Al4N2SbP (space group Pm) by DFT (PBEsol) => N(E) within ~0.4 eV of E_F 0.130 states/eV per atom
Hf4ZrTi2IrSi8 (space group Pm), Na dopant on a Hf site (Na(Hf)) (site 3 of 4), doped with 12.5% sodium by r2SCAN+SOC => N(E) within ~0.4 eV of E_F 0.382 states/eV per atom
TaNbN2 (space group P-6m2), neutral antisite Nb on the Ta sublattice (Nb(Ta)), 36-atom supercell by DFT (PBEsol) => N(E) within ~0.4 eV of E_F 0.095 states/eV per atom
IrNiAs (space group P4/nmm) by DFT (PBEsol) (remark: doubtful: the average over energy may be far from the value at the Fermi level itself, and can even change the other way) => N(E) within ~0.4 eV of E_F 0.259 states/eV per atom
WVSeS3, free-standing 2D crystal by DFT (PBE) => N(E) within ~0.4 eV of E_F 0.465 states/eV per atom
NbW2MoS8 (space group Pmm2) by GFN1-xTB (tight binding) => N(E) within ~0.4 eV of E_F 0.296 states/eV per atom
NbWMo2S8 (space group P3m1), neutral Mo vacancy defect (Vac(Mo)) (site 2 of 2), 36-atom supercell by rev-vdW-DF2 => N(E) within ~0.4 eV of E_F 0.427 states/eV per atom
rutile RuO2, F dopant on an O site (F(O)), 1 out of 16 by DFT (PBE) (remark: doubtful: the average over energy may be far from the value at the Fermi level itself, and can even change the other way) => N(E) within ~0.4 eV of E_F 0.622 states/eV per atom
Mo4SSeTe6, neutral Te-on-Mo antisite (next to 2 Mo, 1 Se and 5 Te) in a sheet, 24-atom cell by DFT (PBEsol) => N(E) within ~0.4 eV of E_F 0.411 states/eV per atom
NbWS3Se (space group P3m1), neutral S vacancy defect (Vac(S)) (site 1 of 3), 24-atom supercell by r2SCAN meta-GGA (remark: doubtful) => N(E) within ~0.4 eV of E_F 0.406 states/eV per atom
PtInGa (space group F-43m) by DFT (PBEsol) => N(E) within ~0.4 eV of E_F 0.430 states/eV per atom
Rh5PtB6 (space group R32), neutral native B interstitial (B(i)), 24-atom supercell by DFT (PBEsol) => N(E) within ~0.4 eV of E_F 0.295 states/eV per atom
Pt4GeSi (space group C2/m), neutral Si vacancy defect (Vac(Si)), 24-atom supercell by r2SCAN meta-GGA => N(E) within ~0.4 eV of E_F 0.320 states/eV per atom
A15 Nb3Pt (space group Pm-3n), neutral Pt vacancy defect (Vac(Pt)), 32-atom supercell by DFT-LDA => N(E) within ~0.4 eV of E_F 1.103 states/eV per atom
AuCu2AsS4 (space group P-42m), Zn dopant on an Au site (Zn(Au)), 1 out of 4 by DFT (PBE) (remark: doubtful: the average over energy may be far from the value at the Fermi level itself, and can even change the other way) => N(E) within ~0.4 eV of E_F 0.453 states/eV per atom
MgSi (space group P-1) by DFT (PBEsol) => N(E) within ~0.4 eV of E_F 0.294 states/eV per atom
NiPt3Pd2Au2 (space group Fmm2) by DFT (PBE) (remark: doubtful: the average over energy may be far from the value at the Fermi level itself, and can even change the other way) => N(E) within ~0.4 eV of E_F 1.231 states/eV per atom, spin polarization around the Fermi energy -30.15 %
YCuAsP (space group P4/nmm), Pb dopant on an As site (Pb(As)), doped with 12.5% lead by DFT (PBEsol) (remark: doubtful) => N(E) within ~0.4 eV of E_F 0.239 states/eV per atom
RhCu5Al6 (space group Pmmm) by DFT (PBEsol) => N(E) within ~0.4 eV of E_F 0.231 states/eV per atom
MoTaTe4 (space group P-6m2), Sb dopant on a Mo site (Sb(Mo)), 1 out of 4 by vdW-DF-C09 (remark: doubtful: the cells may differ in a second way, such as a distortion that only some of them made, so their differences needn't come from the stated change) => N(E) within ~0.4 eV of E_F 0.622 states/eV per atom
L12 ScAl3, Ti dopant on a Sc site (Ti(Sc)), doped with 25% titanium by r2SCAN meta-GGA => N(E) within ~0.4 eV of E_F 0.299 states/eV per atom
Ni2P (space group P-62m), neutral P-on-Ni antisite (11-fold site), 27-atom cell by DFT (PBE) => N(E) within ~0.4 eV of E_F 0.526 states/eV per atom
RuIrO4 (space group P-42_1m), neutral Ir vacancy defect (Vac(Ir)), 24-atom supercell by r2SCAN meta-GGA => N(E) within ~0.4 eV of E_F 0.537 states/eV per atom
NbMoS4, free-standing 2D crystal by DFT (PBE) => N(E) within ~0.4 eV of E_F 0.457 states/eV per atom